r²SCAN gives antimony tetroxide (SbO₂) [C2] an E_f of -1.33 eV atom⁻¹. As measured, Sb2O4 (phase not stated) has a formation enthalpy of -213 kcal/mol (298 K).

r2SCAN+rVV10 gives the mercury gallium sulfide HgGa₂S₂ [P3̄m1] an E_f of -0.55 eV atom⁻¹.

r2SCAN+rVV10 predicts that the indium molybdenum nitride InMo₂N₃ [P2₁] has an E_f of -0.50 eV atom⁻¹.

r2SCAN+U+rVV10 predicts that the tin vanadium fluoride SnVF₄ [P2₁/c] has an E_f of -2.70 eV atom⁻¹.

r²SCAN gives the manganese iron boride MnFe₅B₃ [C2/m] an E_f of -0.20 eV atom⁻¹.

r²SCAN predicts that LaCuZrN2 [P21/m] (no spin) has an E_f of -1.37 eV atom⁻¹.

r²SCAN predicts that the Cs-Hg-Sn-Bi compound Cs₃Hg₂SnBi [P2₁/m] has an E_f of -0.36 eV atom⁻¹.

r²SCAN predicts that the aluminum niobium oxide Al₃NbO₆ [C2/m] has an E_f of -3.06 eV atom⁻¹.